DFT results

We ran DFT-HSE06 on orthorhombic ordered TiP₀.₂₅Sb₀.₆₂₅As₀.₁₂₅ [Fmm2, orthorhombic] and found that its density of states within about 0.4 eV of the Fermi level is 0.507 states/eV per atom. We ran PET-OMat-S (machine-learned potential) on VAu3 [Pm-3m] (on the lattice of VRh3) and found that its bulk modulus is 477 GPa. We ran mBEEF on tetragonal Ga₆Ni₂Co₃Rh [I4/mmm, tetragonal] (in the RhCo₃Ni₂Al₆ lattice) and found that its density of states within about 0.4 eV of the Fermi level is 0.315 states/eV per atom and its spin polarisation near the Fermi level is 15.14 %. When PbH3BrClF [Pnma] is calculated with rVV10, the mean electron effective mass is 1.28 m_e. When CoAu2Ni3Si6 [P4mm] is calculated with TPSS (remark: doubtful: it includes the strain energy of another functional's geometry), the formation energy is -0.2 eV/atom. When hexagonal In₄AuPdLa₁₂ [P6̄2m, hexagonal] ((0001) in-plane biaxial strain of -0.75%) is calculated with PET-OMat-S (machine-learned potential), the energy relative to the unstrained cell is 0.176 meV/atom and the mean in-plane stress, positive in tension is -0.132 GPa. When diamond cubic Sn is calculated with r²SCAN+SOC, the density of states within about 0.2 eV of the Fermi level is 0.040 states/eV per atom. We ran PET-MAD-S 1.6 (machine-learned potential) on tetragonal Pt₄Mo [I4/m, tetragonal] and found that its lowest optical phonon at the zone centre (negative if imaginary) is 106.0 cm⁻¹. We ran DFT (LDA) on cubic SrCsH₃ [Pm3̄m, cubic] (under uniaxial strain of +2% in the [001] direction) and found that its energy relative to the unstrained cell is 1.277 meV/atom and its uniaxial stress, positive in tension is 0.987 GPa. When tetragonal ordered Hf₀.₅Zr₀.₅B [P4/mmm, tetragonal] is calculated with DFT-r2SCAN, the volume is 14 Å³/atom. We ran CAM-B3LYP on MgIn2SnAs4 [C2] and found that its theoretical band gap is 3.1 eV. When monoclinic PdNbTaS₆ [Cm, monoclinic] is calculated with MS-B86bl, the density of states within about 0.2 eV of the Fermi level is 0.129 states/eV per atom.